Calculated properties

Within revPBE, RuCoCu4Al6 (space group P2/m) is found to have a near-Fermi-level density of states (DOS, window half-width ≈ 0.4 eV) of 0.432 states/eV per atom.
HfMnZn (space group No. 40) was studied in DFT-PBE, where its near-Fermi-level density of states (DOS, window half-width ≈ 0.4 eV) equals 0.982 states/eV per atom, its spin polarization around the Fermi energy equals -3.64 % and its maximum site-projected spin moment equals 0.834 μB.
Pd4VSi (space group Pmmn) was studied in DFT-r2SCAN (remark: not the ground state), where its near-Fermi-level density of states (DOS, window half-width ≈ 0.4 eV) equals 0.702 states/eV per atom, its spin polarization around the Fermi energy equals 44.55 % and its maximum site-projected spin moment equals 1.832 μB.
Ti3Co3SiGe2 (space group No. 174) was studied in DFT-PBEsol, where its near-Fermi-level density of states (DOS, window half-width ≈ 0.4 eV) equals 0.796 states/eV per atom, its spin polarization around the Fermi energy equals 0.63 % and its maximum site-projected spin moment equals 0.044 μB.
Hf5Nb3C8 (space group No. 99) was studied in DFT-PBEsol, where its near-Fermi-level density of states (DOS, window half-width ≈ 0.4 eV) equals 0.256 states/eV per atom and its energy relative to the P4/mmm ordering with 17% unlike pairs equals -3.403 meV atom⁻¹.
Within DFT-PBE, W3NbO8 (space group No. 10) is found to have a near-Fermi-level density of states (DOS, window half-width ≈ 0.4 eV) of 0.397 states/eV per atom, a Voigt–Reuss–Hill shear modulus of 135.2 GPa and a Young's modulus E in the Hill approximation of 347.9 GPa.
La3In4Ge (space group I4/mcm) was studied in DFT-PBEsol, where its near-Fermi-level density of states (DOS, window half-width ≈ 0.4 eV) equals 0.629 states/eV per atom.
Within GFN1-xTB (tight binding), Ge3Si3C2 (space group No. 25) (biaxially strained by +3.6% in the (001) plane, cell otherwise fixed) is found to have a near-Fermi-level density of states (DOS, window half-width ≈ 0.4 eV) of 0.136 states/eV per atom.
Within DFT (LDA), Pt2AlO4 (space group No. 227) (remark: doubtful) is found to have a near-Fermi-level density of states (DOS, window half-width ≈ 0.4 eV) of 0.986 states/eV per atom.
Within RPBE, Fe (space group Im-3m) (no spin) is found to have a near-Fermi-level density of states (DOS, window half-width ≈ 0.4 eV) of 2.767 states/eV per atom.
Within DFT-PBEsol, Zr2SSe2Te (space group No. 156) is found to have a near-Fermi-level density of states (DOS, window half-width ≈ 0.4 eV) of 0.476 states/eV per atom.
MgTi4O8 (space group No. 166) (+1.5% (0001) biaxial strain) was studied in DFT (LDA), where its near-Fermi-level density of states (DOS, window half-width ≈ 0.4 eV) equals 0.333 states/eV per atom, its strain energy per atom equals 5.010 meV atom⁻¹ and its mean in-plane normal stress in the tension-positive convention equals 4.999 GPa.
HfZr2NbO8 (space group No. 115) (pressurized to 12 GPa) was studied in DFT-r2SCAN (remark: doubtful), where its near-Fermi-level density of states (DOS, window half-width ≈ 0.4 eV) equals 0.249 states/eV per atom.
Ni9Sn2Sb (space group I4/mmm) (-1.5% uniaxial strain along [100]) was studied in DFT (LDA) (remark: doubtful: the average over energy may be far from the value at the Fermi level itself, and can even change the other way), where its near-Fermi-level density of states (DOS, window half-width ≈ 0.4 eV) equals 0.895 states/eV per atom.
V4GeS8 (space group F-43m) was studied in PW91, where its near-Fermi-level density of states (DOS, window half-width ≈ 0.4 eV) equals 0.470 states/eV per atom, its spin polarization around the Fermi energy equals -22.76 % and its maximum site-projected spin moment equals 0.911 μB. In the lab, it shows an ordered moment of 0.5 μB (for V, neutron diffraction).
Within DFT (LDA), ZrTi7Si8 (space group No. 47) is found to have a near-Fermi-level density of states (DOS, window half-width ≈ 0.4 eV) of 0.574 states/eV per atom.
Within DFT-r2SCAN, VTaGe4 (space group No. 26) is found to have a near-Fermi-level density of states (DOS, window half-width ≈ 0.4 eV) of 0.535 states/eV per atom.
Ru3NiSi8 (space group No. 65) was studied in PW91, where its near-Fermi-level density of states (DOS, window half-width ≈ 0.4 eV) equals 0.466 states/eV per atom.
Ti3Nb3Al2C4 (space group P-3m1) (-1% biaxial strain in the (0001) plane) was studied in rSCAN, where its near-Fermi-level density of states (DOS, window half-width ≈ 0.4 eV) equals 0.291 states/eV per atom, its strain energy per atom equals 3.531 meV atom⁻¹ and its mean in-plane normal stress in the tension-positive convention equals -4.314 GPa.
cubic SrVO3 (space group No. 221) ((110)-layered antiferromagnetic order) was studied in DFT-PBE, where its near-Fermi-level density of states (DOS, window half-width ≈ 0.4 eV) equals 0.343 states/eV per atom and its energy relative to the solution obtained from ferromagnetic initial spins equals -4.50 meV per V atom.
Within rVV10, Pb3HfSn2S9 (space group Cmmm) (remark: doubtful) is found to have a near-Fermi-level density of states (DOS, window half-width ≈ 0.4 eV) of 0.267 states/eV per atom.
Within rVV10, GaInNSb (space group No. 156) (pressurized to 0.5 GPa) is found to have a near-Fermi-level density of states (DOS, window half-width ≈ 0.4 eV) of 0.285 states/eV per atom.
Within DFT-PBEsol, Co2Al5 (space group No. 194) (+1.5% (0001) biaxial strain) is found to have a near-Fermi-level density of states (DOS, window half-width ≈ 0.4 eV) of 0.301 states/eV per atom, a strain energy per atom of 5.579 meV atom⁻¹ and a mean in-plane normal stress in the tension-positive convention of 4.284 GPa.
Within DFT-PBE, Mo3ReS8 (space group No. 25) is found to have a near-Fermi-level density of states (DOS, window half-width ≈ 0.4 eV) of 0.241 states/eV per atom.
Fe8CoNi3 (space group No. 164) was studied in AM05, where its near-Fermi-level density of states (DOS, window half-width ≈ 0.4 eV) equals 1.333 states/eV per atom, its spin polarization around the Fermi energy equals -12.50 % and its maximum site-projected spin moment equals 2.404 μB.
TiTa5Ru6 (space group P2/m) was studied in DFT-r2SCAN, where its near-Fermi-level density of states (DOS, window half-width ≈ 0.4 eV) equals 0.562 states/eV per atom.
RuCo2NiSi8 (space group No. 160) was studied in LAK, where its near-Fermi-level density of states (DOS, window half-width ≈ 0.4 eV) equals 0.296 states/eV per atom.
Within DFT-PBE, TaWMo2Si8 (space group No. 119) (+3% (001) biaxial strain) (remark: doubtful: the average over energy may be far from the value at the Fermi level itself, and can even change the other way) is found to have a near-Fermi-level density of states (DOS, window half-width ≈ 0.4 eV) of 0.258 states/eV per atom.
Hf3V3Al6C10 (space group No. 164) was studied in DFT-PBE, where its near-Fermi-level density of states (DOS, window half-width ≈ 0.4 eV) equals 0.227 states/eV per atom.
Within PBE+D3(BJ), TiSn2PtS8 (space group P2/m) (-2.25% uniaxial strain along [100]) is found to have a near-Fermi-level density of states (DOS, window half-width ≈ 0.4 eV) of 0.158 states/eV per atom, a strain energy per atom of 4.234 meV atom⁻¹ and a longitudinal stress in uniaxial tension (+) or compression (−) of -2.796 GPa.
Within DFT-PBE, W2MoN3 (space group No. 156) (+2% (0001) biaxial strain) is found to have a near-Fermi-level density of states (DOS, window half-width ≈ 0.4 eV) of 0.729 states/eV per atom and a mean in-plane normal stress in the tension-positive convention of 6.965 GPa.
Ir11Ni (space group No. 187) was studied in DFT-r2SCAN, where its near-Fermi-level density of states (DOS, window half-width ≈ 0.4 eV) equals 1.251 states/eV per atom.